Calculated properties

Within r²SCAN, Ru-site Mo in Ru₂Al₃ (I4/mmm) (remark: not checked against measurements) is found to have a defect formation energy of dissolved Mo, chemical potentials fixed by bulk Mo and bulk Ru of 2.06 eV.